{"formula": "ordered Mg2Ta0.5Nb0.5N3", "sg": "C2", "xc": "r2SCAN", "electronic contribution to the dielectric constant from r2SCAN": 7.83}
{"formula": "O2 Rb2", "sg": "Immm", "xc": "HSE06", "theoretical band gap E_g [eV]": 3.27}
{"formula": "In2 Sb1 Te1", "sg": "P4/mmm", "xc": "r2SCAN+rVV10", "ρ [g/cc]": 6.98, "decomposition energy ΔE_d (compound minus competing phases) [meV/atom]": 67, "cohesive energy E_c [eV per atom]": 2.90, "density of states at the Fermi energy [per eV per atom]": 0.30}
{"formula": "Cu32 Mg1 O32 Sr15", "sg": "C2", "xc": "B3LYP", "heat of formation [eV per atom]": -1.60}